We ran RPBE//r2SCAN+rVV10 on the reaction Zr* + 4 F* + 2 CH3COOH(g) → Zr vacancy + ZrF2(CH3COO)2(g) + 2 HF(g) at a top Zr atom (originally bonded to 6 F; already out on the surface, 6.4 Å from its lattice site) on fluorinated monoclinic ZrO2(-111), with 18.0 F per nm² (in a rebuilt form of the surface, 1.33 nm² cell) (remark: r2SCAN+rVV10 missed its lab check on which materials etch; the surface has many rebuilt forms, and lower ones may exist; the surface is metastable, as it has a lower form) and found that its energy of the overall reaction per atom removed is 1.59 eV.